| crystal | case | theory | remark | result |
|---|---|---|---|---|
| α-cristobalite SiO2(101) with 4.9 single silanols per nm² | etch step H(g) → H (on its neighbour O), with none of the surface's bonds parted, though O-Si is stretched to 2.3 Å (the first reaction of H• near the Si-O back bond of (*O)2(*S)SiF; S in place of one of the site's O neighbours), 1.63 nm² cell | r2SCAN+rVV10 | - | oxygen-hydrogen distance in the transition-state geometry, for the bond that forms 1.20 Å; lower bound on the barrier's imaginary frequency along the reaction coordinate at the transition state 1251 cm⁻¹ |
| rutile titania | copper replacing titanium | r2SCAN | this charge state isn't settled | copper Bader net charge at a total defect charge of +1 1.49 e |